Relaxed structures from a DFT study of interstitial O near the interface of HfO2/SiO2 on Si(001)

They can include metastable forms and reference structures, such as a clean host or a free molecule. Learned potentials proposed many of the starting structures, and made any amorphous part.

A periodic cell (H8Hf66O261Si244, charge -2), relaxed in HSE06:
579
Lattice="10.8885 10.8885 0 -10.8885 10.8885 0 1.0762 -0.3654 37.9438" pbc="T T T"
O -2.561 8.114 0.222
Si -1.413 9.263 0.246
O -8.025 13.61 0.182
O 2.862 13.614 0.175
O -2.562 18.997 0.232
Si 2.024 7.057 0.341
Si -6.846 14.733 0.287
Si 4.042 14.735 0.276
Si -1.415 20.145 0.269
Si 1.605 1.72 0.428
Si -6.776 9.387 0.433
Si 4.123 9.401 0.434
Si 1.605 12.612 0.419
Si 2.013 17.933 0.373
Si -3.679 6.971 0.485
Si -3.683 17.855 0.491
Si -1.703 3.566 0.622
Si -3.377 12.676 0.576
Si 7.515 12.674 0.57
Si -1.705 14.455 0.62
Si 0.256 8.141 1.526
Si 0.251 19.026 1.55
Si -8.052 10.937 1.631
Si 2.837 10.944 1.628
Si 3.029 5.462 1.702
Si -5.245 8.187 1.746
Si 5.643 8.189 1.748
Si -2.395 10.897 1.708
Si 8.49 10.898 1.716
Si -5.209 13.663 1.663
Si 5.68 13.664 1.654
Si 3.036 16.342 1.714
Si -2.575 5.382 1.795
Si -2.577 16.268 1.8
Si 0.107 2.755 1.86
Si 0.107 13.643 1.855
Si -1.094 6.792 2.982
Si -9.356 9.526 2.999
Si 1.531 9.526 2.989
Si -3.847 9.567 3.041
Si 7.04 9.567 3.047
Si -6.611 12.264 2.981
Si 4.279 12.268 2.98
Si -1.099 17.675 2.994
Si 1.566 4.159 3.059
Si -6.542 6.796 3.123
Si 4.341 6.796 3.118
Si 1.566 15.042 3.063
Si -1.101 1.286 3.193
Si -3.96 4.104 3.152
Si -1.102 12.175 3.188
Si -3.961 14.991 3.157
Si -2.538 2.704 4.431
Si 0.215 5.485 4.429
Si -7.973 8.184 4.382
Si -2.477 8.159 4.361
Si 2.912 8.185 4.377
Si -5.253 10.91 4.38
Si 5.634 10.911 4.38
Si -7.958 13.627 4.371
Si -2.538 13.59 4.431
Si 2.931 13.625 4.376
Si 0.215 16.37 4.435
Si -2.48 19.047 4.368
Si -5.243 5.462 4.531
Si -10.629 10.829 4.493
Si 0.259 10.827 4.487
Si -5.247 16.351 4.528
Si -1.154 4.088 5.762
Si 4.251 4.078 5.796
Si -3.828 6.831 5.794
Si 1.568 6.84 5.77
Si -6.601 9.539 5.754
Si -1.151 9.491 5.787
Si 4.285 9.538 5.752
Si -3.907 12.248 5.774
Si 6.983 12.248 5.774
Si -9.281 12.257 5.779
Si 1.606 12.253 5.779
Si -1.156 14.974 5.766
Si 4.252 14.968 5.799
Si -3.833 17.718 5.795
Si 1.568 17.729 5.774
Si -1.151 20.38 5.791
Si 0.212 2.724 7.122
Si 2.908 5.467 7.127
Si -5.227 8.187 7.128
Si 5.659 8.185 7.128
Si -2.526 10.881 7.104
Si 8.363 10.881 7.106
Si -5.254 13.613 7.132
Si 0.21 13.609 7.122
Si 5.637 13.613 7.132
Si 2.908 16.358 7.13
Si -2.495 5.443 7.154
Si 0.206 8.152 7.156
Si -7.937 10.903 7.152
Si 2.95 10.899 7.15
Si -2.5 16.33 7.155
Si 0.206 19.042 7.161
Si -1.173 1.357 8.466
Si -3.89 4.078 8.487
Si 1.558 4.11 8.48
Si -6.596 6.81 8.483
Si -1.145 6.8 8.527
Si 4.291 6.804 8.482
Si -9.319 9.528 8.491
Si -3.864 9.545 8.492
Si 1.568 9.523 8.488
Si 7.024 9.541 8.49
Si -1.177 12.245 8.467
Si -6.579 12.264 8.517
Si 4.311 12.261 8.512
Si -3.894 14.965 8.489
Si 1.555 14.998 8.478
Si -1.149 17.689 8.527
Si 2.947 2.78 9.831
Si -5.243 5.443 9.849
Si 2.947 8.175 9.849
Si 0.164 10.862 9.817
Si 11.055 10.867 9.823
Si -2.55 13.588 9.847
Si 8.345 13.59 9.844
Si 2.947 13.666 9.821
Si 0.207 5.434 9.877
Si 5.641 5.439 9.854
Si -7.939 8.182 9.853
Si -2.524 8.174 9.862
Si 8.361 8.171 9.867
Si -5.2 10.909 9.862
Si 5.69 10.904 9.858
Si 0.202 16.323 9.875
Si 1.556 1.379 11.071
Si 1.557 12.262 11.058
Si -1.206 4.076 11.186
Si -3.903 6.817 11.201
Si 1.581 6.814 11.208
Si 6.98 6.811 11.208
Si -6.538 9.537 11.198
Si 4.35 9.527 11.187
Si -1.214 14.967 11.184
Si 1.578 17.705 11.202
Si 4.308 4.1 11.267
Si -1.189 9.532 11.252
Si 9.699 9.534 11.252
Si -3.872 12.242 11.284
Si 7.022 12.239 11.274
Si 4.308 14.988 11.25
Si 0.165 2.648 12.435
Si -7.926 10.98 12.406
Si 2.962 10.969 12.388
Si 0.164 13.533 12.414
Si -2.554 5.464 12.551
Si 2.957 5.513 12.602
Si -5.208 8.176 12.621
Si 0.214 8.167 12.565
Si 5.673 8.173 12.624
Si 5.665 13.612 12.635
Si -2.564 16.344 12.563
Si 2.958 16.398 12.585
Si 0.211 19.054 12.563
Si -2.567 10.839 12.687
Si 8.324 10.842 12.687
Si -5.225 13.613 12.659
Si 1.519 4.046 13.706
Si -9.231 9.597 13.727
Si 1.661 9.599 13.726
Si 1.521 14.925 13.681
Si -1.163 6.81 13.914
Si -6.627 12.213 13.948
Si -1.111 12.201 13.907
Si 4.27 12.2 13.914
Si 9.772 12.201 13.925
Si -1.17 17.697 13.912
Si -6.641 6.912 14.025
Si 4.244 6.92 14.044
Si -3.892 15.012 14.02
Si 6.998 15.014 13.984
Si -3.888 9.467 14.147
Si 6.996 9.47 14.139
Si 2.607 13.405 15.047
Si 0.037 16.06 15.044
Si 2.591 2.532 15.091
Si 0.027 5.176 15.07
Si 0.55 11.062 15.147
Si 0.55 0.165 15.159
Si -2.196 2.971 15.158
Si -7.616 8.761 15.193
Si 3.269 8.778 15.208
Si -5.8 10.392 15.22
Si 5.092 10.401 15.216
Si -2.176 13.845 15.165
Si -5.048 5.752 15.295
Si 5.833 5.763 15.327
Si -2.649 7.823 15.461
Si 8.232 7.835 15.455
O 1.543 1.384 15.574
O -1.079 4.081 15.627
O 1.552 12.275 15.568
O -1.056 14.96 15.625
O -3.839 6.751 15.736
O 7.049 6.76 15.759
H 0.829 16.682 16.125
H 0.788 5.785 16.181
O 2.933 3.353 16.442
O 3.015 14.227 16.379
O 0.308 10.24 16.541
O -2.73 13.071 16.485
O 8.088 13.12 16.468
H -5.52 10.801 16.625
H 5.375 10.83 16.614
O 0.338 21.122 16.558
O 5.085 5.408 16.725
O 2.487 8.663 16.669
O 5.106 16.266 16.691
O 2.491 19.504 16.651
O -1.967 8.046 16.936
O -1.967 18.989 16.921
Si 1.278 9.362 17.529
Si 1.31 20.228 17.527
O -4.444 14.433 17.831
Si 2.551 14.279 17.933
O 6.434 14.446 17.947
O -0.858 16.809 17.944
Si 2.521 3.381 18.014
Si -3.056 13.613 17.981
Si 7.814 13.602 17.995
O 1.033 14.876 18.049
Si 5.284 4.63 18.128
O -0.858 5.901 18.084
Si 5.276 15.553 18.128
O 1.024 3.998 18.219
Si -1.102 7.492 18.215
O 0.337 8.236 18.193
Si -1.099 18.394 18.176
O 0.346 19.123 18.197
O -1.699 14.386 18.444
O -1.706 3.453 18.461
O 2.634 12.791 18.521
O 3.804 4.18 18.636
O -8.283 12.771 18.578
O 3.78 15.115 18.601
Si -0.418 15.395 18.628
O -8.849 10.222 18.662
O 1.949 10.272 18.677
Si -0.458 4.476 18.786
O 7.418 12.321 18.859
O -3.461 12.411 18.944
O 5.924 5.529 19.303
O -5.024 5.634 19.275
Si -8.831 11.599 19.534
Si 2.05 11.666 19.511
O -1.892 7.805 19.61
O -1.881 18.623 19.591
O 0.53 1.092 19.896
O 6.595 10.045 19.922
O -4.26 10.109 19.943
O 0.542 12.165 19.869
Si 7.487 11.39 20.168
Si -3.384 11.454 20.236
O -0.215 15.632 20.192
O 9.072 11.052 20.329
O -0.363 4.645 20.36
O -1.787 11.168 20.41
Si -4.573 5.255 20.797
O 2.929 11.522 20.84
Si -4.538 16.064 20.834
O -7.969 11.484 20.88
O -3.162 4.548 21.025
Si 10.304 11.812 21.027
Si -0.527 11.937 21.036
O -3.101 15.394 21.086
Si -1.714 7.995 21.219
Si -1.68 18.865 21.194
Hf -4.928 8.843 21.289
Hf 5.998 8.802 21.316
O 5.225 15.093 21.406
O -4.55 6.729 21.485
O 6.355 6.652 21.51
O 7.074 12.119 21.53
O -5.654 15.054 21.468
O -0.473 19.77 21.542
O -0.54 8.942 21.608
O -3.837 12.13 21.617
O 3.24 5.796 21.689
O 3.236 16.697 21.658
O -0.906 2.325 21.796
O 4.141 8.264 21.825
Hf -1.206 15.368 21.829
O -6.775 8.277 21.855
O -0.886 13.318 21.87
Hf -1.418 4.309 21.989
O -1.655 6.586 22.047
O 7.875 8.548 22.007
O -3.057 8.624 22.016
O -1.601 17.448 22.036
O 2.794 3.198 22.196
Si 3.85 4.403 22.24
O 1.556 7.736 22.154
O 2.813 14.092 22.16
Si 3.855 15.305 22.192
O 1.53 18.583 22.204
O 0.12 11.189 22.315
Si 3.023 7.238 22.372
O 10.801 11.077 22.384
Si 3.003 18.116 22.376
O 5.548 10.238 22.625
O -5.483 10.296 22.57
Hf -7.854 11.964 22.805
Hf 3.121 11.984 22.773
Hf 0.711 9.289 23.103
O 0.361 15.715 23.137
O 0.238 4.796 23.178
O 2.614 10.002 23.229
Hf 0.665 20.134 23.162
Hf -3.331 6.794 23.349
O -8.326 9.982 23.252
Hf -3.315 17.552 23.331
Hf -4.35 11.793 23.508
Hf 6.738 11.812 23.466
O 4.858 12.813 23.529
O 1.411 1.818 23.599
O -6.059 12.858 23.571
O 8.348 13.562 23.619
O 1.542 12.754 23.689
O -4.499 5.156 23.755
O 3.815 15.534 23.843
O -4.442 15.93 23.832
O 3.79 4.628 23.882
Hf -0.479 12.474 23.938
O -2.053 15.759 23.936
Hf -0.727 1.45 23.96
O -2.126 5.15 24.006
O 3.361 7.266 24.04
O 5.886 7.656 24.048
O -2.511 12.91 23.992
O 3.348 18.141 24.046
Hf 1.71 3.805 24.125
O -5.043 7.725 24.055
Hf -6.483 9.263 24.123
Hf 4.446 9.272 24.156
Hf 1.828 14.754 24.16
O 8.417 11.207 24.483
Hf -0.464 6.159 24.689
O 0.595 7.925 24.653
O -0.253 10.664 24.725
Hf -0.471 16.919 24.75
O 0.558 18.722 24.702
O -2.155 7.631 24.786
O 10.978 10.62 24.79
O -2.152 18.296 24.784
O -4.7 10.233 24.889
Hf 5.022 5.961 24.985
O 6.002 10.276 25.041
Hf -3.415 14.535 25.027
Hf 7.43 14.723 24.981
Hf 5 16.895 24.975
O -7.229 11.253 25.069
O 3.594 11.291 25.054
O 0.046 2.997 25.25
O 0.088 13.996 25.25
O 1.34 5.533 25.41
O 6.61 12.77 25.409
O -4.349 12.629 25.506
O 1.385 16.39 25.45
Hf 4.54 13.134 25.621
Hf -6.395 13.14 25.674
O 2.646 3.02 25.835
O 2.691 13.942 25.857
O -5.34 14.933 25.944
O 5.514 15.008 25.935
Hf 2.151 7.369 26.005
O -7.165 8.803 26.025
O 3.684 8.827 26.042
Hf 2.151 18.219 26.036
O -4.164 6.312 26.28
O 6.698 6.293 26.336
Hf 7.344 10.79 26.341
O 3.73 6.066 26.497
O 8.927 9.559 26.494
O -2.29 9.841 26.528
O 3.753 16.972 26.528
O -1.114 6.072 26.57
O -1.068 16.874 26.633
Hf -4.068 10.711 26.737
Hf 8.361 7.576 26.816
Hf -2.592 7.659 26.767
Hf 10.692 10.442 26.757
Hf -0.356 10.474 26.778
O -2.931 3.818 26.915
O 1.268 9.167 26.88
Hf -7.809 10.493 26.949
Hf 3.041 10.572 26.898
O 1.428 11.705 26.876
O -2.924 14.67 26.924
O 1.358 20 26.939
O 1.545 0.826 26.991
O 9.885 12.297 27.012
O -0.973 12.389 27.033
Hf 0.918 2.744 27.123
Hf 0.939 13.644 27.135
O -6.186 11.847 27.336
O 4.501 12.043 27.353
O 6.748 8.96 27.489
O -4.398 8.892 27.555
Hf -4.385 4.965 27.881
Hf -4.379 15.871 27.912
O -0.927 7.983 28.008
O 7.226 12.041 27.998
O 1.921 6.933 28.056
O 1.931 17.769 28.086
O -0.863 18.735 28.141
O -0.53 3.927 28.162
O -3.64 12.076 28.177
O -0.497 14.809 28.221
O 2.231 3.833 28.284
Hf 8.827 13.394 28.313
O 2.24 14.691 28.326
Hf -2.018 13.418 28.374
Hf 3.389 5.528 28.481
O -2.863 6.205 28.545
O -5.991 14.648 28.512
O 4.899 14.675 28.507
Hf 3.406 16.361 28.503
O -2.845 17.049 28.584
Hf -0.935 5.888 28.688
O -5.669 6.478 28.843
O 5.216 6.514 28.79
Hf -0.903 16.744 28.806
O -8.046 9.703 28.909
O 2.756 9.759 28.874
O 10.685 10.311 28.878
O -0.282 10.366 28.866
Hf 0.825 8.551 28.954
Hf 0.863 19.376 29.02
Hf 5.567 12.759 29.081
Hf 5.851 8.491 29.229
Hf -5.296 12.818 29.197
O 0.893 1.923 29.39
Hf -5.121 8.392 29.386
O 0.918 12.78 29.388
O 7.268 14.333 29.37
O -3.599 14.37 29.426
O 5.393 10.561 29.556
O -5.471 10.552 29.672
O -7.17 12.435 29.888
O 3.74 12.43 29.931
O 0.153 6.96 30.088
Hf 2.353 3.016 30.164
O 9.216 12.731 30.211
Hf 2.364 13.877 30.203
O 0.243 17.789 30.192
O 7.391 8.305 30.327
O -1.636 12.774 30.274
O 2.884 5.145 30.359
O -3.505 8.259 30.368
O 2.906 16.017 30.392
Hf -7.261 10.411 30.549
Hf 3.618 10.397 30.501
Hf 0.001 11.395 30.577
Hf 10.884 11.388 30.554
O -1.349 4.614 30.773
O -1.334 15.538 30.8
O -6.43 8.536 30.94
O 4.5 8.563 30.857
O 0.89 9.379 30.873
O 0.918 20.245 30.916
O 5.86 13.369 31.221
O -5.027 13.382 31.256
Hf 7.904 14.113 31.34
Hf -2.954 14.125 31.395
O 1.948 0.839 31.611
O 1.94 11.748 31.613
O 1.084 3.706 31.664
O 1.084 14.599 31.685
Si -3.166 8.427 31.933
Si 7.719 8.448 31.894
O 3.526 3.421 32.04
Si -0.297 4.491 31.976
Si -0.286 15.393 32.009
O -3.807 4.916 32.078
Hf 0.275 7.869 32.101
O 3.525 14.288 32.072
O -3.789 15.81 32.103
Hf 0.279 18.752 32.145
O 2.421 7.233 32.204
O -1.709 7.864 32.191
O -1.713 18.769 32.168
O -3.416 9.964 32.344
O 7.469 9.981 32.325
O -1.002 11.006 32.289
O 9.889 11.007 32.27
O 2.421 18.112 32.28
Hf 2.522 5.209 32.429
Si -6.064 13.502 32.507
Si 4.845 13.481 32.487
Hf 2.536 16.084 32.459
O 0.362 5.826 32.598
O 7.84 12.628 32.646
O 6.532 7.604 32.715
O 3.214 9.847 32.682
O -7.665 9.851 32.742
O -3.066 12.611 32.666
O 0.36 16.705 32.677
O -4.353 7.591 32.755
O 4.759 5.969 32.923
Hf 4.096 7.975 32.867
Si -2.466 11.149 32.936
Si 8.426 11.161 32.917
O -6.656 12.033 32.889
O 4.254 12.014 32.89
Hf -6.811 7.968 32.963
Si -8.158 11.368 33.002
Si 2.747 11.365 32.985
O 4.756 16.852 32.961
O -1.051 3.594 33.127
Si -4.484 5.942 33.083
Si 6.403 5.965 33.076
O -1.078 14.47 33.119
O 5.441 14.183 33.843
O 0.308 8.713 33.913
O -5.467 14.2 33.858
O 0.305 19.609 33.952
O 1.916 0.794 34.327
O 1.936 11.668 34.318
O 2.462 5.238 34.399
O 2.47 16.103 34.433
O -3.668 5.84 34.501
O 8.288 10.973 34.547
O -3.688 16.765 34.506
O -2.607 10.959 34.565
Si -0.871 3.444 34.766
O 3.463 7.655 34.764
Si -0.881 14.323 34.765
O 3.449 18.523 34.841
O 0.647 2.893 35.15
O 0.641 13.769 35.129
O -1.236 4.908 35.339
O -1.597 7.454 35.26
Si -0.106 8.14 35.345
O -2.065 13.388 35.306
O 8.829 13.398 35.302
O -1.259 15.79 35.324
O -1.606 18.344 35.277
O 3.499 2.519 35.372
Si 2.497 6.503 35.395
O 3.504 13.404 35.36
Si -5.769 13.675 35.377
Si 5.126 13.672 35.364
Si 2.474 17.358 35.439
Si -0.112 19.022 35.374
Si 1.968 1.945 35.468
Si -2.386 6.059 35.475
O -4.671 12.463 35.527
O 6.227 12.464 35.531
Si 1.974 12.828 35.453
Si -2.398 16.951 35.479
Si -3.061 12.132 35.568
Si 7.838 12.138 35.561
O 0.993 7.022 35.731
O 0.968 17.883 35.752
O -0.081 9.217 36.603
O -5.445 14.67 36.636
O 5.44 14.672 36.624
O -0.075 20.098 36.628
O 1.887 1.234 36.928
O 2.924 5.931 36.867
O 1.886 12.127 36.917
O 2.887 16.787 36.914
O -3.029 6.015 36.972
O -3.031 16.894 36.98
O -2.747 11.671 37.08
O 8.159 11.669 37.07
H -0.134 3.632 37.246
H -5.057 9.596 37.166
H 5.852 9.614 37.175
H -0.141 14.522 37.241
O -6.79 7.895 37.918
O 4.11 7.914 37.908
